First-principles data

r2SCAN predicts that Mo2O [C2/m, no. 12] has a formation energy of -0.54 eV per atom. r2SCAN+rVV10 predicts that BaSn7S8 [Cm, no. 8] has a formation energy of -0.76 eV per atom. HSE06 gives Al2Ge3O9 [P2/m, no. 10] a formation energy of -2.17 eV per atom. r2SCAN+rVV10 gives Rb3O [P63/mcm, no. 193] a formation energy of -0.83 eV per atom. Experiment gives WO3 (P-1) a formation enthalpy of -843 kJ/mol, or -2.18 eV/atom (triclinic). r2SCANh predicts that δ-tungsten trioxide has a formation energy of -2.27 eV per atom. r2SCAN predicts that Rb2Al4SnTe8 [C2, no. 5] has a formation energy of -0.71 eV per atom. r2SCAN+rVV10 predicts that Ba2OTe [P4/nmm, no. 129] has a formation energy of -2.52 eV per atom. In experiments on Pb2O3 (P21/c), the formation enthalpy is -491.7 kJ/mol (298 K). HSE06 gives Pb2O3 [Pnma] a formation energy of -0.85 eV per atom. r2SCAN+U gives NiTe2O5 [C2/c] a formation energy of -1.15 eV per atom. optB86b-vdW gives AgBiO2 [Pc] a formation energy of -0.85 eV per atom. r2SCAN+rVV10 gives PbSnW2O8 [C2] a formation energy of -2.05 eV per atom. optB86b-vdW predicts that PbGe2As2 [R-3m, no. 166] has a formation energy of 0.02 eV per atom. r2SCAN+rVV10 predicts that Tl2HgS4 [P-42m] has a formation energy of -0.19 eV per atom. r2SCAN predicts that CaHfZrN3 [P3m1, no. 156] has a formation energy of -1.85 eV per atom. r2SCAN predicts that MnFe2Co [F-43m, no. 216] has a formation energy of 0.01 eV per atom. r2SCAN gives Ti8O5N3F8 [P4/mmm, no. 123] a formation energy of -3.10 eV per atom. r2SCAN gives K14TlY10Sc5S30 [C2, no. 5] a formation energy of -2.10 eV per atom. r2SCAN predicts that orthorhombic lead hafnate [Pbam, no. 55] has a formation energy of -2.76 eV per atom. r2SCAN+rVV10 predicts that Hg2GaCl5 [P2/c] has a formation energy of -1.07 eV per atom. r2SCAN+rVV10 gives Nb5AlSb2 [I4/mcm, no. 140] a formation energy of -0.39 eV per atom. r2SCANh gives Cd2SnGe3Te4Se2 [R3m, no. 160] a formation energy of -0.29 eV per atom. r2SCAN predicts that Pd8AuGe2 [C2/m] has a formation energy of -0.32 eV per atom. HSE06 predicts that PtGaSnIrS2 [P21, no. 4] has a formation energy of -0.56 eV per atom. r2SCAN predicts that Na3Li2SrNbNiAs4 [P1, no. 1] has a formation energy of -0.76 eV per atom. r2SCAN gives KZn2O2 [I4/mmm, no. 139] a formation energy of -1.05 eV per atom. Experimentally, PdF2 (Pa-3) has a formation enthalpy of -495 kJ/mol (cubic (fluorite-type)). r2SCAN predicts that palladium(II) fluoride (PdF2) [Pa-3, no. 205] has a formation energy of -1.41 eV per atom. HSE06 predicts that Sc5Pt2Au3PbSn2Bi2 [P63mc, no. 186] has a formation energy of -0.78 eV per atom. r2SCAN gives AuHgIn [R-3m, no. 166] a formation energy of -0.15 eV per atom. r2SCAN gives Ba4Al6O13 [C2, no. 5] a formation energy of -3.20 eV per atom. r2SCAN+rVV10 gives AcCu2In [Fm-3m, no. 225] a formation energy of -0.17 eV per atom. r2SCAN gives MnAu [P4/mmm, no. 123] a formation energy of -0.35 eV per atom. r2SCAN+rVV10 gives GaAlTeSe [P63mc, no. 186] a formation energy of -0.60 eV per atom.